Calculated properties

Q: What does RPBE ΔSCF on r2SCAN+rVV10 geometries give for a surface Al atom (bonded to 6 Ni and 2 Al, and to N of the adsorbate; 0.2 Å above the adsorbate-free surface's top heavy atom) beside intact adsorbed HNMe2 on bare NiAl(110) (coverage 1.08 per nm²) (remark: its lab check passed, but had no case like this)?
A: The Al 2p3/2 CLS relative to the substrate component is 0.30 eV.

Q: What does HSE06 ΔSCF on r2SCAN+rVV10 geometries give for a surface Al atom (bonded to 5 O, and to F of the adsorbate; 2.0 Å below the adsorbate-free surface's top heavy atom) beside intact adsorbed SiMe3F on OH-terminated amorphous Al₂O₃ (7.2 OH nm⁻²) (surface coverage 0.90 nm⁻²) (remark: its lab check passed, but had no case like this; one small patch, and a learned potential made the glass; the surface is metastable, as it has a lower form)?
A: The Al 2p3/2 CLS relative to the substrate component is 0.94 eV.

Q: What does RPBE ΔSCF on r2SCAN+rVV10 geometries give for a surface Al atom (bonded to 6 Ru and 3 Al, and to F of the adsorbate; level with the adsorbate-free surface's top heavy atom; one of 3 alike) beside reacted SF4 (split into FS (on Ru), F (on Al) and 2 × F (on Al and Ru)) on bare RuAl(110) (coverage 1.00 per nm²) (remark: its lab check passed, but had no case like this; other products may be lower)?
A: The Al 2p3/2 CLS relative to the substrate component is 0.94 eV.

Q: What does PBEsol ΔSCF on r2SCAN+rVV10 geometries give for a surface Al atom (bonded to 3 N, and to F of the adsorbate; level with the adsorbate-free surface's top heavy atom; Al-N 1.82 to 2.05 Å, Al-adsorbate F 1.76 Å) beside intact adsorbed WF6 on bare AlN(10-10) (coverage 1.08 per nm²) (remark: its lab check passed, but had no case like this; partly dissociated, with a bond stretched by over 18%; at best metastable, as a reacted form is lower)?
A: The Al 2p3/2 CLS relative to the substrate component is 1.59 eV.